| formula | symmetry | theory | result |
|---|---|---|---|
| Au1 Ca1 Sc1 Zn1 | P4mm | r²SCAN | real dielectric function ε_1(633 nm) -5.3; imaginary permittivity ε″ at 633 nm 9.8 |
| Hg1 O6 Pt1 Sr3 | R-3c | r²SCAN | effective hole mass parallel to the ab plane 3.5 m_0; hole eff. mass (c direction) 0.97 m_0 |
| full-Heusler Fe2NbAl | - | r²SCAN | energy separation between the two highest valence bands 0.00 eV |
| La1 Mg3 Rh4 | P4/mmm | r²SCAN | La-5d N(E_F) per eV per La atom 0.47; La-4f N(E_F) per eV per La atom 0.030; Rh-4d N(E_F) per eV per Rh atom 0.65 |